Computed values

With GAM, we obtain for a Cu_Ge center in ilmenite-type ZnGeO3 in R-3 (1 out of 8) a net spin moment of the cell of 0.999 μB and a largest spin moment on one atom of 0.373 μB.

With PET-OMat-S (machine-learned potential), we obtain for a Sn_Ni^0 center in rhombohedral SnInNi3Se2 in R-3m (supercell size: 28 atoms, reference: pure elements) a formation energy of 2.3 eV.

With PET-MAD-S 1.6 (machine-learned potential), we obtain for monoclinic Sc5YS6 in C2/m a volume of 18 Å³ per atom.

Calculations on a Cl_O center in hexagonal ScO in P63/mmc (1 out of 18) with MS-B86bl yield a density of states within about 0.4 eV of the Fermi level of 0.335 states/eV per atom.

Calculations on a Co_Fe center in orthorhombic FeZr3N in Cmcm (1 out of 6) with HSE06 (remark: doubtful) yield a largest spin moment on one atom of 2.740 μB.

Calculations on a Li_i^0 center in monoclinic Sn3Si13 in Cm (Si-rich case, periodic cell with 32 atoms) with PET-OMat-S (machine-learned potential) yield a formation energy of 0.2 eV.

With HSE06, we obtain for a (0001)-oriented hexagonal RhIr3 surface in P63/mmc (4.4 Å thick film) a density of states within about 0.2 eV of the Fermi level of 0.756 states/eV per atom.

Calculations on tetragonal Li4SSe in P4/mmm with PBEsol yield an electron effective mass of 0.38 electron masses.

Calculations on an Ag_Pt center in tetragonal PtCoFe6 in I4/mmm (1 out of 4) with PBEsol yield a lattice constant a of 5.754 Å, a lattice constant c of 5.737 Å, a mean distance from the doped site to its 8 nearest neighbours of 2.495 Å and a change in volume per atom of 0.048 %.

With r2SCAN, we obtain for a Sn_Hg^0 center in orthorhombic SnHgBaS4 in Ama2 (supercell size: 28 atoms, reference: pure elements) a formation energy of 0.1 eV.

Calculations on a (100)-oriented orthorhombic CdBeSe2 surface in Pmn21 (11.7 Å thick film) with r²SCAN+SOC yield a theoretical smallest direct gap of 2.436 eV.

Calculations on a P_C center in monoclinic BaCF in C2/m (1 out of 8) with vdW-DF-cx (remark: doubtful: it includes the strain energy of another functional's geometry) yield a substitution energy of 0.9 eV.

Calculations on a (10-11)-oriented rhombohedral Fe6Nb7 surface in R-3m (12.6 Å thick film) with r2SCAN yield a mean distance to the nearest neighbour of 2.591 Å, a distance between the film's outermost nuclei of 12.14 Å and a shortest distance between two atoms of 2.403 Å.

Calculations on a (110)-oriented half-Heusler NiZrGe surface (8.2 Å thick film) with HSEsol+SOC yield an ionization energy of 3.9 eV.

With r²SCAN+SOC, we obtain for tetragonal MoZr2Mg in P4/mmm a density of states within about 0.4 eV of the Fermi level of 0.891 states/eV per atom.

Calculations on a Ni_Si center in trigonal TiSi2 in P3212 (1 out of 18) with r2SCAN yield a substitution energy of 1.5 eV.

Calculations on a neutral Mo-on-Te antisite (site 1 of 3) in Mo2STe3 in P-6m2 (48-atom cell, from the pure elements) with r²SCAN+rVV10 yield a formation energy of 3.9 eV.

Calculations on a neutral H interstitial in Mn3Pt5 in P2/m (32-atom cell) with PBEsol yield a largest shift of a host atom of 0.070 Å.

Calculations on a (010)-oriented triclinic GaAuTe3 surface in P-1 (6.4 Å thick film) with HSE06 yield a theoretical smallest direct gap of 0.854 eV.

Calculations on monoclinic Al2TeSeS3 in Cm with HSE06+D3(BJ) (remark: doubtful: the cell and its end members may not have kept one structure) yield an energy of mixing from Al2Te2S3 and Al2Se2S3 in the C2/m structure of -4.799 meV/atom.

Calculations on a (110)-oriented tetragonal BiSn4Te5 surface in I4/m (14.1 Å thick film) with r²SCAN+SOC (remark: doubtful: it includes the strain energy of another functional's geometry) yield a surface energy of 0.3 J/m².

With r2SCAN, we obtain for a neutral Co vacancy (site 1 of 3) in Fe13Co3 in P4/mmm (32-atom cell, Co-rich) a formation energy of 2.9 eV.

Calculations on a Hg_Au center (site 3 of 4) in monoclinic Au8Pd3 in C2/m (1 out of 24) with r2SCAN yield a substitution energy of -0.1 eV.

With r2SCAN, we obtain for a Se_S^0 center (site 1 of 5) in monoclinic Zn5CdS5Se in Cm (36-atom supercell) a mean outward shift of the defect site's first shell of neighbours of 0.087 Å and a largest shift of a host atom of 0.099 Å.

With rev-vdW-DF2, we obtain for the (010) surface of Ba2CaIn2Sb4 in C2/m (5.1 Å film) (remark: doubtful: it includes the strain energy of another functional's geometry) a surface energy of 0.6 J/m².

With r2SCAN, we obtain for the (010) surface of La2C2O in C2/c (8.6 Å film) an ionization energy of 2.0 eV.

With r²SCAN+D3(BJ), we obtain for a neutral I vacancy (next to 1 Cl and 1 I) in ICl in Cm (32-atom cell, I-rich) a formation energy of 1.1 eV.

Calculations on a B_C center in hexagonal Ti4C2PSe in P-6m2 (1 out of 8) with r2SCAN yield a density of states within about 0.4 eV of the Fermi level of 0.428 states/eV per atom.

With r2SCAN, we obtain for Sc4Cu5Ag in Amm2 a formation energy of -0.2 eV per atom.

Calculations on a (010)-oriented monoclinic Ga5InMg6 surface in C2/m (12.9 Å thick film) with r2SCAN yield a surface energy of 0.7 J/m².

Calculations on an I_Te center (next to 2 Hg and 2 Mg) in monoclinic HgCd2Mg2Te5 in Cm (1 out of 15) with r2SCAN yield a substitution energy of 0.6 eV.

With DD-r²SCANH, we obtain for a Sn_Ga center in orthorhombic GeGa2O4 in Ama2 (1 out of 12) a theoretical widest gap near the Fermi level of 3.115 eV, a theoretical gap between filled and empty levels of 3.115 eV, a net spin moment of the cell of 1 μB and a largest spin moment on one atom of 0.217 μB.